First-principles data

Q: What does HSE06 hybrid DFT give for Cl on O's site in amorphous Sc2O3 (mean over sites, Fermi level at the valence band's top, against Cl2 molecules and O2 molecules) (remark: this method failed its lab check; a learned potential made the glass; the carrier often lies away from the defect)?
A: The formation energy in charge state 0 is 4.51 eV and the formation energy in charge state -1 is 9.49 eV.

Task: estimate the r2SCAN+rVV10 result for SiC glass (2.513 g/cc) (remark: a learned potential made the glass).
Answer: elastic modulus 218.771 GPa, mean bond length 1.946 Å, per-atom formation energy 0.271 eV per atom and P -13.486 GPa